Computed values

* BaAl2O(BO3)2 (R32): derived from HSE06, and from the study of doping limits (r²SCAN, against HSE06's band edges) separation of the n-type and p-type Fermi-level pinning energies 3.81 eV
* chalcopyrite-type ZnSiP2: derived from HSE06+D3, and from the study of doping limits (r²SCAN, against HSE06's band edges) separation of the n-type and p-type Fermi-level pinning energies 2.03 eV
* Zn2TiO4 (P4322): derived from HSE06, and from the study of doping limits (r²SCAN, against HSE06's band edges) separation of the n-type and p-type Fermi-level pinning energies 1.73 eV
* In3AlAs4 (P-43m): derived from HSE06, and from the study of doping limits (r²SCAN+rVV10, against HSE06's band edges) separation of the n-type and p-type Fermi-level pinning energies 2.17 eV
* Ag2Ga2TeS3 (C2): derived from HSE06, and from the study of doping limits (r²SCAN, against HSE06's band edges) separation of the n-type and p-type Fermi-level pinning energies 1.16 eV
* GaGeO3 (P-31m): derived from HSE06, and from the study of doping limits (r²SCAN, against HSE06's band edges) separation of the n-type and p-type Fermi-level pinning energies 0.93 eV
* ZrSnO4 (Cmmm): derived from HSE06, and from the study of doping limits (r²SCAN, against HSE06's band edges) separation of the n-type and p-type Fermi-level pinning energies 3.55 eV
* chalcopyrite AgGaS2 (I-42d): derived from HSE06, and from the study of doping limits (r²SCAN, against HSE06's band edges) separation of the n-type and p-type Fermi-level pinning energies 1.78 eV
* Li3LaSb2 (P-3m1): derived from HSE06, and from the study of doping limits (r²SCAN, against HSE06's band edges) separation of the n-type and p-type Fermi-level pinning energies 2.07 eV
* Hg2CdTe3 (Cc): derived from HSE06, and from the study of doping limits (r²SCAN+rVV10, against HSE06's band edges) separation of the n-type and p-type Fermi-level pinning energies 1.22 eV
* Cu2ZnSnS4 (I-4): derived from HSE06, and from the study of doping limits (r²SCAN, against HSE06's band edges) separation of the n-type and p-type Fermi-level pinning energies 0.64 eV
* Li4Sc2O5 (R3m): derived from HSE06, and from the study of doping limits (r²SCAN, against HSE06's band edges) separation of the n-type and p-type Fermi-level pinning energies 1.81 eV
* ordered Cd0.25Zn0.75S (P-43m): derived from HSE06, and from the study of doping limits (r²SCAN+rVV10, against HSE06's band edges) separation of the n-type and p-type Fermi-level pinning energies 3.18 eV
* Hg2Cd2ZnSe5 (I-4m2): derived from HSE06, and from the study of doping limits (r²SCAN+rVV10, against HSE06's band edges) separation of the n-type and p-type Fermi-level pinning energies 1.31 eV
* LiInO2 (I41/amd): derived from HSE06, and from the study of doping limits (r²SCAN, against HSE06's band edges) separation of the n-type and p-type Fermi-level pinning energies 2.13 eV
* ordered CdSe0.5S0.5 (P3m1): derived from HSE06, and from the study of doping limits (r²SCAN+rVV10, against HSE06's band edges) separation of the n-type and p-type Fermi-level pinning energies 2.75 eV
* Ga4SnSb2Te (I-42m): derived from HSE06, and from the study of doping limits (r²SCAN, against HSE06's band edges) separation of the n-type and p-type Fermi-level pinning energies 0.22 eV
* chalcopyrite CdSiAs2 (I-42d): derived from HSE06, and from the study of doping limits (r²SCAN, against HSE06's band edges) separation of the n-type and p-type Fermi-level pinning energies 1.74 eV
* Ag2MgGeTe4 (I-42m): derived from HSE06, and from the study of doping limits (r²SCAN, against HSE06's band edges) separation of the n-type and p-type Fermi-level pinning energies 0.40 eV
* Cu2CdGeSe3S (Cm): derived from HSE06, and from the study of doping limits (r²SCAN+rVV10, against HSE06's band edges) separation of the n-type and p-type Fermi-level pinning energies 0.63 eV
* LN-type ZnSnO3: derived from HSE06, and from the study of doping limits (r²SCAN, against HSE06's band edges) separation of the n-type and p-type Fermi-level pinning energies 2.19 eV
* Y2Te2S (Fddd): derived from HSE06, and from the study of doping limits (r²SCAN+rVV10, against HSE06's band edges) separation of the n-type and p-type Fermi-level pinning energies 1.83 eV
* ZrS3 (P21/m): derived from HSE06, and from the study of doping limits (r²SCAN+rVV10, against HSE06's band edges) separation of the n-type and p-type Fermi-level pinning energies 3.07 eV
* FeSi-type OsSi (P213): derived from HSE06, and from the study of doping limits (r²SCAN, against HSE06's band edges) separation of the n-type and p-type Fermi-level pinning energies 1.63 eV
* Sr2GaTaO6 (I4/m): derived from HSE06, and from the study of doping limits (r²SCAN, against HSE06's band edges) separation of the n-type and p-type Fermi-level pinning energies 2.67 eV
* garnet-type Ca3In2Ge3O12: derived from HSE06, and from the study of doping limits (r²SCAN, against HSE06's band edges) separation of the n-type and p-type Fermi-level pinning energies 3.47 eV
* ZnSnSbP (Cc): derived from HSE06, and from the study of doping limits (r²SCAN+rVV10, against HSE06's band edges) separation of the n-type and p-type Fermi-level pinning energies 0.97 eV
* Mg4TiN4 (P-1): derived from HSE06, and from the study of doping limits (r²SCAN, against HSE06's band edges) separation of the n-type and p-type Fermi-level pinning energies 2.15 eV
* KYTe2 (R-3m): derived from HSE06, and from the study of doping limits (r²SCAN+rVV10, against HSE06's band edges) separation of the n-type and p-type Fermi-level pinning energies 3.06 eV
* LaAuO2 (P63/mmc): derived from HSE06, and from the study of doping limits (r²SCAN, against HSE06's band edges) separation of the n-type and p-type Fermi-level pinning energies 2.10 eV
* LiLaSe2 (P21/c): derived from HSE06, and from the study of doping limits (r²SCAN, against HSE06's band edges) separation of the n-type and p-type Fermi-level pinning energies 2.20 eV
* CuZn2GaTe4 (I-42m): derived from HSE06, and from the study of doping limits (r²SCAN, against HSE06's band edges) separation of the n-type and p-type Fermi-level pinning energies 0.79 eV